Computed values

DFT-PBEsol predicts that NiPSi in F4̄3m, no. 216 has a ΔH_f of -0.26 eV atom⁻¹. DFT-r2SCAN predicts that AuCaIr in Imma, no. 74 has a ΔH_f of -0.52 eV atom⁻¹. PET-OMat-S (machine-learned potential) predicts that CaNi₂Zn₂ in I4/mmm, no. 139 has a ΔH_f of -0.22 eV atom⁻¹. rVV10 predicts that Br₂I₂ORbTa in C2, no. 5 has a ΔH_f of -1.71 eV atom⁻¹. PET-OMat-S (machine-learned potential) predicts that MgZn3Se4 in P-43m has a ΔH_f of -0.84 eV atom⁻¹. DFT (LDA) gives CuGe₂Zr in P4/nmm, no. 129 a ΔH_f of -0.55 eV atom⁻¹. rVV10 gives K₃Se₄V in I4̄3m, no. 217 a ΔH_f of -1.05 eV atom⁻¹. PET-MAD-S 1.6+D3(BJ) (machine-learned potential) predicts that ordered In₀.₅Ga₀.₅S₀.₂₅Se₀.₇₅ in Pm, no. 6 has a ΔH_f of -0.69 eV atom⁻¹.